ordered W0.5Mo0.5 (Cmmm) | GGA-PBE (remark: without LO-TO splitting) | highest-frequency Γ mode without LO–TO splitting 242 cm^-1
Ba2AgSb (Fm-3m), [110], [001] shear strain component = +3.38% | AM05 (remark: without LO-TO splitting) | highest-frequency Γ mode without LO–TO splitting 100 cm^-1
ordered Mg0.5Cd0.5Se0.25Te0.75 (R3m) | GGA-PBE (remark: without LO-TO splitting) | highest-frequency Γ mode without LO–TO splitting 289 cm^-1
RuAl2 (I4/mmm) | MACE-MPA-0 (machine-learned potential) (remark: without LO-TO splitting) | highest-frequency Γ mode without LO–TO splitting 419 cm^-1
Pd2AgBi (Fm-3m) | GGA-PBEsol (remark: without LO-TO splitting) | highest-frequency Γ mode without LO–TO splitting 145 cm^-1
YAg3C (Pm-3m), cell parameters taken from ScAg3C | MACE-MPA-0 (machine-learned potential) (remark: without LO-TO splitting) | highest-frequency Γ mode without LO–TO splitting 375 cm^-1
ordered KAgSe0.5Te0.5 (P4mm), +1% equibiaxial strain in (001) | GGA-PBEsol (remark: without LO-TO splitting) | highest-frequency Γ mode without LO–TO splitting 140 cm^-1
InGaSe2 (P63mc) | r2SCAN+rVV10 (remark: without LO-TO splitting) | highest-frequency Γ mode without LO–TO splitting 270 cm^-1
ordered Ta0.5Nb0.5Si2 (P2) | PET-MAD-S 1.6 (machine-learned potential) (remark: without LO-TO splitting) | highest-frequency Γ mode without LO–TO splitting 390 cm^-1
TiGe (F-43m) | GGA-PBE (remark: without LO-TO splitting) | highest-frequency Γ mode without LO–TO splitting 243 cm^-1
Sc2O2Se (I4/mmm) | MACE-MPA-0 (machine-learned potential) (remark: without LO-TO splitting) | highest-frequency Γ mode without LO–TO splitting 533 cm^-1
Ca3CTe (Pm-3m) | RPBE (remark: without LO-TO splitting) | highest-frequency Γ mode without LO–TO splitting 317 cm^-1